- tolovkite (IrSSb): HISS calculated Eg^dir 2.757 eV
- FGeSr, (11-20)-cut slab, ca. 8 Å thick, in the ordered crystal's own setting, outermost Ge sites occupied by Si: DFT-HSE06 (remark: doubtful) calculated Eg^dir 0.813 eV
- AgGaS4Zn2(100) surface (space group No. 121), 8.2 Å thick layer: DFT-HSE06 calculated Eg^dir 2.605 eV
- InSe3 (space group No. 1): HISS calculated Eg^dir 2.011 eV
- ordered PtS0.75Se1.25 (space group No. 8): HSE06+D3 calculated Eg^dir 0.767 eV
- InSe3Y (space group No. 156), free-standing 2D crystal, number of layers: 1: N12-SX calculated Eg^dir 1.212 eV
- Pb3Se4Sn(100) surface (space group No. 139), 12.1 Å thick layer: DFT-HSE06 calculated Eg^dir 1.244 eV
- Br2INa(11-20) surface (space group No. 194), 11.5 Å thick layer: DFT-r2SCAN calculated Eg^dir 1.592 eV